According to HSE06@PBE, a 2D sheet of trigonal Ga1 In1 S2 (space group P-3m1) (1 layer) (remark: doubtful) has a conduction band minimum below the vacuum level of 4.25 eV.

According to GGA-PBE, the (11-20) facet of trigonal Hg2 S2 Se1 Zn1 (space group P3m1) (6.2 Å film) has a conduction band minimum below the vacuum level of 4.52 eV.